As$_2$BiSbSe$_3$Te$_3$, atomically thin sheet | LDA (remark: doubtful) | ionization potential: 5.52 eV
TiMo3N4 (space group P-6m2), -0.75% biaxial strain in the (0001) plane | PBE | cell parameter a: 2.835 Å | c lattice constant: 11.38 Å | crystal density: 8.209 g/cc | mean nearest-neighbor separation: 2.144 Å | shortest Ti–neighbor distance in the first coordination shell: 2.151 Å | maximum first-shell bond length around titanium: 2.151 Å
MnCoPt (space group I4mm), on the lattice of MnCoNi | r2SCAN | magnetization M: 0.00 μ_B/atom
Hf2Nb3N5 (space group R-3m), at 5 GPa | PBEsol | mean atomic volume: 10.7 Å³ per atom